Simulation summary

Compound & Case & Method & Remark & Result \\
\hline
F-terminated amorphous Al2O3 (7.2 F nm⁻²) & MoCl5 adsorbed on a full inhibitor layer of aniline (bound by aniline → aniline*; 0.9 per nm²), 1.11 nm² cell & transition-state theory on HSE06-D3(BJ)//r2SCAN+rVV10 & not checked against measurements; one patch of a glass that a learned potential made; the slab has a lower form; with estimated vibrations & Arrhenius activation energy for molecular desorption (400 °C) 1.05 eV; log10 of the rate constant for non-dissociative desorption in s⁻¹ at 250 °C 8.5; log10 of the rate constant for non-dissociative desorption in s⁻¹ at 400 °C 10.8; log10 of the rate constant for non-dissociative desorption in s⁻¹ at 550 °C 12.2 \\
bare NiSi(010), in the setting Pnma, whose b is the shortest axis & MoO2Cl2 adsorbed on a full inhibitor layer of (dimethylamino)trimethylsilane (bound by SiMe3(NMe2) → SiC5H14N* + ½ H2; 0.9 per nm²), 1.13 nm² cell & transition-state theory on optB88-vdW//r2SCAN+rVV10 & not checked against measurements; the slab has a lower form; with estimated vibrations & Arrhenius activation energy for molecular desorption (400 °C) 2.33 eV; log10 of the rate constant for non-dissociative desorption in s⁻¹ at 250 °C -4.2; log10 of the rate constant for non-dissociative desorption in s⁻¹ at 400 °C 0.8; log10 of the rate constant for non-dissociative desorption in s⁻¹ at 550 °C 4.0 \\
W (110), bare & tetrakis(dimethylamido)hafnium adsorbed on a full inhibitor layer of imidazole (bound by imidazole → C3H3N2* + ½ H2; 6.1 per nm²), less one molecule per cell,, 1.48 nm² cell & transition-state theory on optB88-vdW//r2SCAN+rVV10 & not checked against measurements; the inhibitors move aside, over an unknown barrier; with estimated vibrations & Arrhenius activation energy for molecular desorption (250 °C) 1.17 eV; log10 of the rate constant for non-dissociative desorption in s⁻¹ at 150 °C 5.2; log10 of the rate constant for non-dissociative desorption in s⁻¹ at 250 °C 7.9; log10 of the rate constant for non-dissociative desorption in s⁻¹ at 350 °C 9.6 \\
clean a-HfO2 surface & MoF6 adsorbed, 1.19 nm² cell & transition-state theory on optB88-vdW//r2SCAN+rVV10 & not checked against measurements; a lower, reacted state exists; includes a rearrangement of the surface; one patch of a glass that a learned potential made & Arrhenius activation energy for molecular desorption (250 °C) 2.52 eV; log10 of the rate constant for non-dissociative desorption in s⁻¹ at 150 °C -12.3; log10 of the rate constant for non-dissociative desorption in s⁻¹ at 250 °C -6.6; log10 of the rate constant for non-dissociative desorption in s⁻¹ at 350 °C -2.7; log10 of the rate constant for non-dissociative desorption in s⁻¹ at 450 °C 0.1 \\
Mo (110), bare & (cyclopentadienyl)indium adsorbed on a full inhibitor layer of (dimethylamino)trimethylsilane (bound by SiMe3(NMe2) → SiC5H14N* + ½ H2; 2.0 per nm²), less one molecule per cell,, 1.54 nm² cell & transition-state theory on rev-vdW-DF2//r2SCAN+rVV10 & not checked against measurements; with estimated vibrations & Arrhenius activation energy for molecular desorption (250 °C) 2.11 eV; log10 of the rate constant for non-dissociative desorption in s⁻¹ at 150 °C -7.7; log10 of the rate constant for non-dissociative desorption in s⁻¹ at 250 °C -2.8; log10 of the rate constant for non-dissociative desorption in s⁻¹ at 350 °C 0.4 \\
model native oxide of W: a-WO3, 4.1 OH nm⁻² & HfCl4 adsorbed on a full inhibitor layer of 3-hexyne (bound by hexyne + H* → C6H11*; 2.7 per nm²), less one molecule per cell,, 1.46 nm² cell & transition-state theory on HSE06-D3(BJ)//r2SCAN+rVV10 & not checked against measurements; one patch of a glass that a learned potential made; the adsorbed precursor has a lower state, perhaps behind a barrier; with estimated vibrations & Arrhenius activation energy for molecular desorption (250 °C) 0.85 eV; log10 of the rate constant for non-dissociative desorption in s⁻¹ at 150 °C 6.4; log10 of the rate constant for non-dissociative desorption in s⁻¹ at 250 °C 8.4; log10 of the rate constant for non-dissociative desorption in s⁻¹ at 350 °C 9.7 \\
1 ML H(fcc)/Ru(0001) & tetrakis(dimethylamido)hafnium adsorbed, 1.01 nm² cell & transition-state theory on r2SCAN+rVV10 & not checked against measurements; another reaction may be faster & Arrhenius activation energy for molecular desorption (250 °C) 1.07 eV; log10 of the pre-exponential for desorption of the adsorbed molecule without reaction, in s⁻¹, at 250 °C 20.2; log10 of the rate constant for non-dissociative desorption in s⁻¹ at 150 °C 7.4; log10 of the rate constant for non-dissociative desorption in s⁻¹ at 250 °C 9.9; log10 of the rate constant for non-dissociative desorption in s⁻¹ at 350 °C 11.5; log10 of the rate constant for non-dissociative desorption in s⁻¹ at 450 °C 12.7 \\
distorted bare cubic TaN(100) surface & dichlorobis(cyclopentadienyl)hafnium adsorbed, 1.54 nm² cell & transition-state theory on r2SCAN+rVV10 & not checked against measurements; a structure isn't fully relaxed; its electronic state is in doubt; the ideal slab's distortion is peculiar to this cell & Arrhenius activation energy for molecular desorption (250 °C) 2.61 eV; log10 of the pre-exponential for desorption of the adsorbed molecule without reaction, in s⁻¹, at 250 °C 18.6; log10 of the rate constant for non-dissociative desorption in s⁻¹ at 150 °C -12.5; log10 of the rate constant for non-dissociative desorption in s⁻¹ at 250 °C -6.6; log10 of the rate constant for non-dissociative desorption in s⁻¹ at 350 °C -2.5; log10 of the rate constant for non-dissociative desorption in s⁻¹ at 450 °C 0.3 \\
methylated amorphous SiO2 (a model of SiOCH), with 2.8 Si-CH3 and 1.4 OH per nm² & dicarbonyl(cyclopentadienyl)cobalt adsorbed on a full inhibitor layer of acetic acid (bound by AcOH + OH* → C2H3O2* + H2O; 0.7 per nm²), 1.45 nm² cell & transition-state theory on optB88-vdW//r2SCAN+rVV10 & not checked against measurements; one patch of a glass that a learned potential made; the slab may have a lower form; with estimated vibrations & Arrhenius activation energy for molecular desorption (250 °C) 0.82 eV; log10 of the rate constant for non-dissociative desorption in s⁻¹ at 150 °C 7.4; log10 of the rate constant for non-dissociative desorption in s⁻¹ at 250 °C 9.3; log10 of the rate constant for non-dissociative desorption in s⁻¹ at 350 °C 10.6 \\
Cu (111), bare & tricarbonyl(trimethylenemethane)ruthenium adsorbed on a full inhibitor layer of (dimethylamino)dimethyl(octyl)silane (bound by SiMe2(nOct)(NMe2) → SiC12H28N* + ½ H2; 1.3 per nm²), less one molecule per cell,, 1.48 nm² cell & transition-state theory on optB88-vdW//r2SCAN+rVV10 & not checked against measurements; with estimated vibrations & Arrhenius activation energy for molecular desorption (250 °C) 0.71 eV; log10 of the rate constant for non-dissociative desorption in s⁻¹ at 150 °C 9.5; log10 of the rate constant for non-dissociative desorption in s⁻¹ at 250 °C 11.2; log10 of the rate constant for non-dissociative desorption in s⁻¹ at 350 °C 12.3 \\
bare TiN(100) & bis(ethylcyclopentadienyl)ruthenium adsorbed on a full inhibitor layer of 1,3-diisopropylimidazol-2-ylidene (bound by IiPr → C9H15N2* + ½ H2; 1.7 per nm²), 1.78 nm² cell & transition-state theory on rev-vdW-DF2//r2SCAN+rVV10 & not checked against measurements; with estimated vibrations & Arrhenius activation energy for molecular desorption (250 °C) 0.70 eV; log10 of the rate constant for non-dissociative desorption in s⁻¹ at 150 °C 9.8; log10 of the rate constant for non-dissociative desorption in s⁻¹ at 250 °C 11.5; log10 of the rate constant for non-dissociative desorption in s⁻¹ at 350 °C 12.5 \\
hydroxylated h-La2O3(0001) with 10.0 OH nm⁻² & MoCl5 adsorbed on a full inhibitor layer of aniline (bound by aniline + OH* → C6H6N* + H2O; 3.3 per nm²), less one molecule per cell,, 1.20 nm² cell & transition-state theory on optB88-vdW//r2SCAN+rVV10 & not checked against measurements; the adsorbed precursor is ionized, so this holds only at about one per cell; the slab has a lower form; the surface has many forms, and lower ones may exist; with estimated vibrations & Arrhenius activation energy for molecular desorption (400 °C) 1.29 eV; log10 of the rate constant for non-dissociative desorption in s⁻¹ at 250 °C 4.1; log10 of the rate constant for non-dissociative desorption in s⁻¹ at 400 °C 6.9; log10 of the rate constant for non-dissociative desorption in s⁻¹ at 550 °C 8.6 \\